{"compound": "pristine amorphous InGaZnO4", "system": "etch step COF2(g) → COF (on 1 Ga and 1 O) + F (on 2 Zn), with the surface's O-Ga and In-O formed (COF2 breaking its C-F bond), 1.16 nm² cell", "method": "r²SCAN+rVV10", "remark": "not checked against measurements; one patch of a glass that a learned potential made", "product energy relative to the separated reactants [eV]": -1.94}
{"compound": "Si-rich hydrogenated amorphous silicon nitride (a-SiN:H, 13 at.% H, Si52N56H16 supercell)", "system": "reaction Si-H + HBr → Si-Br + H2 of one molecule with one Si-H bond, at one 1.48 Å bond picked as typical, with the attacked Si bonded to 1 H and 3 N, and the leaving H to 1 Si", "method": "r²SCAN on r²SCAN+rVV10 geometries", "remark": "the same calculation in r2SCAN+rVV10 missed its lab check on reaction energies; the glass is a bond-switching model; the molecule splits at another bond first", "net reaction energy (zero at infinitely separated molecule and glass, byproduct evolved as free gas, exothermic negative) [eV]": -0.52}